formula; system; method; remark; stable defect charge at E_F − E_V = 0, with E_V that of Si [e]; equilibrium defect charge for the Fermi level at E_C of Si [e]
O vacancy near an interface of the Hf0.5Zr0.5O2/SiO2/Si(001) stack; 2.7 Å into the amorphous Hf0.5Zr0.5O2 from interface 2, the first interface of SiO2 with Hf0.5Zr0.5O2, at a site bonded to 1 Hf + 2 Zr; r2SCAN; "one site in one model; shallow levels aren't counted; includes a wider rearrangement of the stack; a lower structure may be missing"; 2; 0.00
N on O's site near the interface of SiO2 on Si(001); d = 0.3 Å into Si from interface 2, 2 bonded Si neighbours; r2SCAN; "one site in one model; shallow levels aren't counted"; 0.00; -1
V_N–Cl complex near the Si(001)/Si2N2O interface; 0.2 Å on the silicon side of interface no. 1; TASK; "one site in one model; shallow levels aren't counted"; 2; 0.00
Sb on Si's site near the interface of Si4O5N2 on Si(001); 1.2 Å into the amorphous Si4O5N2 from interface 2, at a site bonded to 1 N + 3 O; HSE06; "one site in one model; shallow levels aren't counted"; 1; -1
interstitial H near the interfaces of HfO2 on an interfacial SiO2 layer on Si(110); 1.2 Å into the Si from interface 1, the upper (110) face of Si against SiO2, bonded to 1 O at charge +1, bonded to 1 Si at charge -1; r2SCAN; "one site in one model; shallow levels aren't counted; its depth differs with its charge"; 1; -1
interstitial H near the interface of Si3N4 on Si(111); 0.8 Å into the amorphous Si3N4 from interface 2, bonded to 1 N at charge +1, bonded to 1 Si at charge -1; HISS; "one site in one model; shallow levels aren't counted; the H stays a proton, with its electrons on the stack's own atoms"; 1; -1